First-principles data

clean Ge(001)-(2×1), neutral As atom on Ge's site, in-plane supercell area 1.28 nm²; RPBE//r2SCAN+rVV10 (remark: r2SCAN+rVV10 missed its lab check); E_seg(9→6), negative = favourable -0.13 eV
bromine-covered silicon (001) 2×1 surface, neutral C atom on Si's site, in-plane supercell area 2.36 nm²; ωB97M-V//r2SCAN+rVV10 (remark: r2SCAN+rVV10 missed its lab check); E_seg(9→6), negative = favourable -0.03 eV
hydrogen-covered germanium (001) 2×1 surface, neutral Ga atom on Ge's site, in-plane supercell area 1.28 nm²; r2SCAN+rVV10 (remark: this method missed its lab check); E_seg(9→6), negative = favourable 0.02 eV; segregation energy from the ninth atomic layer to the top atomic layer, with that site's H gone to the gas as ½ H2 (negative if favourable) 0.26 eV
clean Si(001)-2×1, strained by −3.0% in its plane, neutral Ge atom on Si's site, 2.22 nm² cell; HSE06-D3(BJ)//r2SCAN+rVV10 (remark: r2SCAN+rVV10 missed its lab check); E_seg(9→6), negative = favourable 0.00 eV
bare Ge(001)-(2×1) surface, biaxial strain −3.0%, neutral B atom on Ge's site, in-plane supercell area 1.20 nm²; RPBE//r2SCAN+rVV10 (remark: r2SCAN+rVV10 missed its lab check); E_seg(9→6), negative = favourable -0.02 eV
clean Si(001)-2×1, calculated in a cell of four dimers, neutral Ga atom on Si's site, 1.18 nm² cell; RPBE//r2SCAN+rVV10 (remark: r2SCAN+rVV10 missed its lab check; may include the trapping of the dopant's carrier); E_seg(9→6), negative = favourable -0.02 eV
Cl-covered Ge(001)-2×1, neutral C atom on Ge's site, 1.28 nm² cell; rev-vdW-DF2//r2SCAN+rVV10 (remark: r2SCAN+rVV10 missed its lab check); E_seg(9→6), negative = favourable -0.04 eV